First-principles data

Hg2CdMgTe4 in P3m1
functional: DFT (PBEsol)
lowest optical phonon frequency at Γ (imaginary shown as negative): 18.44 cm^-1
mean phonon thermal conductivity κph at a temperature of 300 K: 1.523 W m-1 K-1
lattice thermal conductivity κ⊥ (normal to c) at 300 K: 1.733 W m-1 K-1
lattice thermal conductivity κL along c at 300 K: 1.102 W m-1 K-1
average lattice thermal conductivity of the isotopically pure crystal at 300 K: 1.535 W m-1 K-1

ZnNa4As2 in R-3m, -2.4% biaxial strain in the (0001) plane
functional: DFT (r2SCAN)
theoretical energy band gap: 1.02 eV